| crystal | symmetry | functional | remark | heat of formation [eV per atom] |
|---|---|---|---|---|
| tetragonal GaAl2PAs2 | I-4m2 | LDA | doubtful: it includes the strain energy of another functional's geometry | -0.47 |
| tetragonal Nb3V3C5N | P4/mmm | r2SCAN+D3(BJ) | - | -0.67 |